Calculations on NbCoAl2 in P4/mmm, no. 123 with DFT-r2SCAN yield a 4d-projected electron count per Nb site in the occupied bands of 4.4, a normalized first moment of the occupied Nb 4d projected density of states about EF of -2.23 eV, a 3d-projected electron count per Co site in the occupied bands of 8.1, a normalized first moment of the occupied Co 3d projected density of states about EF of -1.96 eV, a 3p-projected electron count per Al site in the occupied bands of 2.2 and a normalized first moment of the occupied Al 3p projected density of states about EF of -3.84 eV.
Calculations on C12H8CuN2O4 in C2/c, no. 15 with r²SCAN+rVV10 yield a 2p-projected electron count per N site in the occupied bands of 3.5, a mean energy of the filled nitrogen 2p states measured from the valence band edge of -5.35 eV, a 1s-projected electron count per H site in the occupied bands of 0.7, a mean energy of the filled hydrogen 1s states measured from the valence band edge of -6.28 eV, a 3d-projected electron count per Cu site in the occupied bands of 9.3 and a mean energy of the filled copper 3d states measured from the valence band edge of -2.19 eV.
Calculations on Y2CoGa8 in P4/mmm, no. 123 with DFT-r2SCAN yield a 4d-projected electron count per Y site in the occupied bands of 2.5, a normalized first moment of the occupied Y 4d projected density of states about EF of -2.87 eV, a 3d-projected electron count per Co site in the occupied bands of 8.0, a normalized first moment of the occupied Co 3d projected density of states about EF of -1.81 eV, a 4s-projected electron count per Ga site in the occupied bands of 1.1 and a normalized first moment of the occupied Ga 4s projected density of states about EF of -6.43 eV.
With DFT-r2SCAN, we obtain for TlAcTa2O7 in P4/mmm, no. 123 a 5f-projected electron count per Ac site in the occupied bands of 0.4, a mean energy of the filled actinium 5f states measured from the valence band edge of -2.24 eV, a 5d-projected electron count per Ta site in the occupied bands of 2.3, a mean energy of the filled tantalum 5d states measured from the valence band edge of -3.64 eV, a 2p-projected electron count per O site in the occupied bands of 4.8 and a mean energy of the filled oxygen 2p states measured from the valence band edge of -2.26 eV.
Calculations on Ba2NiPuO6 in Fm-3m, no. 225 with r²SCAN+U yield a 5f-projected electron count per Pu site in the occupied bands of 4.8, a mean energy of the filled plutonium 5f states measured from the valence band edge of -2.27 eV, a 2p-projected electron count per O site in the occupied bands of 4.9 and a mean energy of the filled oxygen 2p states measured from the valence band edge of -2.71 eV.
Calculations on WMoTe3Se in P3m1, no. 156 with r²SCAN+rVV10 yield a 5p-projected electron count per Te site in the occupied bands of 4.1, a mean energy of the filled tellurium 5p states measured from the valence band edge of -3.27 eV, a 4p-projected electron count per Se site in the occupied bands of 4.2 and a mean energy of the filled selenium 4p states measured from the valence band edge of -3.84 eV.
With DFT-r2SCAN, we obtain for Ti4V3Mn5 in Amm2, no. 38 a 3d-projected electron count per Ti site in the occupied bands of 2.9, a normalized first moment of the occupied Ti 3d projected density of states about EF of -1.53 eV, a 3d-projected electron count per V site in the occupied bands of 4.0, a normalized first moment of the occupied V 3d projected density of states about EF of -1.81 eV, a 3d-projected electron count per Mn site in the occupied bands of 5.8 and a normalized first moment of the occupied Mn 3d projected density of states about EF of -2.19 eV.
Calculations on Sm8CoGa3 in P63mc with DFT-r2SCAN yield a 5d-projected electron count per Sm site in the occupied bands of 2.2, a mean energy of the filled samarium 5d states measured from the valence band edge of -1.59 eV, a 3d-projected electron count per Co site in the occupied bands of 7.8, a mean energy of the filled cobalt 3d states measured from the valence band edge of -1.88 eV, a 4s-projected electron count per Ga site in the occupied bands of 1.2 and a mean energy of the filled gallium 4s states measured from the valence band edge of -6.21 eV.